Computed values

According to r²SCAN+DMFT on the frontier bands at 600 K, MgVO3 [R-3] (bands: r2scan, kelvin: 600) has a single-axis instantaneous local moment (frontier-band DMFT) of 1 μB.
According to r²SCAN+DMFT on the frontier bands at 600 K, NaRhF6 [I-4m2] (bands: r2scan, kelvin: 600) has a single-axis instantaneous local moment (frontier-band DMFT) of 2 μB.
According to r²SCAN+DMFT on the frontier bands at 600 K, alpha-Cu2V2O7 (bands: r2scan, kelvin: 600) has a single-axis instantaneous local moment (frontier-band DMFT) of 1 μB.
According to r²SCAN+DMFT on the frontier bands at 600 K, AgBiF7 [Imma] (bands: r2scan, kelvin: 600) has a single-axis instantaneous local moment (frontier-band DMFT) of 0.99 μB.
At the r²SCAN+DMFT on the frontier bands at 600 K level, Cs2NiF5 [P4/mmm] (bands: r2scan, kelvin: 600) shows a single-axis instantaneous local moment (frontier-band DMFT) of 2.73 μB.
According to r²SCAN+DMFT on the frontier bands at 600 K with U = 3.9 eV and J = 0.35 eV, Ba2HfNbO6 [Fm-3m] (u: 3.9, j: 0.35, bands: r2scan, kelvin: 600) has a single-axis instantaneous local moment (frontier-band DMFT) of 1 μB.